Calculated properties

CuAgCdGeS2Se2 in C2; r2SCAN; excess enthalpy over a mechanical mixture of Fmm2 Cu<sub>2</sub>CdGeS<sub>2</sub>Se<sub>2</sub> and Fmm2 Ag<sub>2</sub>CdGeS<sub>2</sub>Se<sub>2</sub>: 0.588 meV atom⁻¹